Simulation summary

| Compound | Space group | Case | Method | Remark | Result |
|---|---|---|---|---|---|
| monoclinic ZrO2 | P21/c | interstitial Zr, net spin 0 μB at charge +4 and 1 μB at charge +3 | HSE06 | an unsure charge correction; from an extrapolated curve; such barriers missed their lab check, and real ones can be far lower | E_b,n (classical, CC diagram, q = +4 before capture) 0.73 eV |
| C | #227 | substitutional zinc (ZnC), net spin 3 μB at charge +1 and 2 μB at charge 0 | HISS | the spin is unsure; such barriers missed their lab check, and real ones can be far lower | classical hole capture barrier at charge 0 from the configuration coordinate diagram 1.83 eV; nonradiative hole capture barrier in the Marcus approximation, charge state 0 before capture 1.27 eV |
| corundum (Al2O3) | - | mercury atom occupying an aluminum lattice site (HgAl), net spin 1 μB at charge -2 and 0 μB at charge -3 | HSE06 | such barriers missed their lab check, and real ones can be far lower | E_b,n (classical, CC diagram, q = -2 before capture) 0.07 eV; nonradiative electron capture barrier in the Marcus approximation, charge state -2 before capture 0.07 eV |
| bixbyite In2O3 | #206 | interstitial nitrogen atom (N_i), net spin 1 μB at charge +4 and 0 μB at charge +3, in a metastable form at charge +3 | HSE06 | the same atoms are lower as another defect; from an extrapolated curve; such barriers missed their lab check, and real ones can be far lower | E_b,n (classical, CC diagram, q = +4 before capture) 0.03 eV; nonradiative electron capture barrier in the Marcus approximation, charge state +4 before capture 0.04 eV |
| diamond cubic Si | Fd-3m | Sn on Si's site next to interstitial C, net spin 0 μB at charge 0 and 1 μB at charge -1 | r2SCAN | such barriers missed their lab check, and real ones can be far lower | E_b,n (classical, CC diagram, q = 0 before capture) 0.01 eV; nonradiative electron capture barrier in the Marcus approximation, charge state 0 before capture 0.01 eV; nonradiative hole capture barrier in the Marcus approximation, charge state -1 before capture 1.52 eV |
| wurtzite AlN | P63mc | Si on Al's site next to a vacancy of N, net spin 0 μB at charge +2 and 1 μB at charge +1 | HISS | the pair isn't bound at some charges; from an extrapolated curve; such barriers missed their lab check, and real ones can be far lower | E_b,n (classical, CC diagram, q = +2 before capture) 0.92 eV |
| hexagonal La2O3 | #164 | tin atom occupying a lanthanum lattice site (SnLa), net spin 1 μB at charge 0 and 0 μB at charge -1 | HISS | one charge is never the lowest (negative U); the host also self-traps holes; such barriers missed their lab check, and real ones can be far lower | classical hole capture barrier at charge -1 from the configuration coordinate diagram 0.86 eV; nonradiative hole capture barrier in the Marcus approximation, charge state -1 before capture 0.64 eV |
| tetragonal SrTiO3 | #140 | molybdenum atom occupying a titanium lattice site (MoTi), net spin 0 μB at charge +2 and 1 μB at charge +1 | r2SCAN | depends on the cell's size; may include a distortion of the host itself; from an extrapolated curve; such barriers missed their lab check, and real ones can be far lower | E_b,n (classical, CC diagram, q = +2 before capture) 0.06 eV; nonradiative electron capture barrier in the Marcus approximation, charge state +2 before capture 0.06 eV; nonradiative hole capture barrier in the Marcus approximation, charge state +1 before capture 0.60 eV |
| monoclinic Ga2O3 | - | sodium atom occupying a gallium lattice site (NaGa), on the Ga site with 6 O neighbours at a mean 2.00 Å, net spin 0 μB at charge 0 and 1 μB at charge -1 | DD-r2SCAN | a lower electronic state was found; one vibration describes it poorly; from an extrapolated curve; such barriers missed their lab check, and real ones can be far lower | E_b,n (classical, CC diagram, q = 0 before capture) 0.09 eV; nonradiative electron capture barrier in the Marcus approximation, charge state 0 before capture 0.00 eV |
| ordered Hf0.5Zr0.5O2 | #7 | tantalum atom occupying a hafnium lattice site adjacent to an interstitial hydrogen atom (Ta_Hf–H_i), net spin 0 μB at charge -2 and 1 μB at charge -3 | HISS | such barriers missed their lab check, and real ones can be far lower | E_b,n (classical, CC diagram, q = -2 before capture) 0.01 eV; nonradiative electron capture barrier in the Marcus approximation, charge state -2 before capture 0.01 eV |
| wurtzite GaN | - | manganese atom occupying a gallium lattice site adjacent to an interstitial hydrogen atom (Mn_Ga–H_i), net spin 3 μB at charge +2 and 4 μB at charge +1 | HSE06 | the pair isn't bound at some charges; the carrier changes its orbital on the way; from an extrapolated curve; such barriers missed their lab check, and real ones can be far lower | E_b,n (classical, CC diagram, q = +2 before capture) 1.62 eV |
| alpha-quartz SiO2 | #154 | carbon atom occupying a silicon lattice site adjacent to a missing oxygen atom (CSi–VO), net spin 0 μB at charge +2 and 1 μB at charge +1, in a metastable form at charge +2 | HISS | one charge is never the lowest (negative U); the carrier changes its orbital on the way; one vibration describes it poorly; from an extrapolated curve; such barriers missed their lab check, and real ones can be far lower | E_b,n (classical, CC diagram, q = +2 before capture) 0.34 eV |